Calculated properties

Crystal & Functional & Remark & Harmonic free energy of adsorption at 10 Pa and 200 °C [eV] & Harmonic free energy of adsorption at 10 Pa and 300 °C [eV] & Harmonic free energy of adsorption at 10 Pa and 400 °C [eV] \\
\hline
AlH2(N(CH3)2) adsorbed on Al-terminated γ-TiAl(110) & RPBE//rev-vdW-DF2 & the same calculation in rev-vdW-DF2 missed its lab check on binding energies & -0.09 & 0.19 & 0.46 \\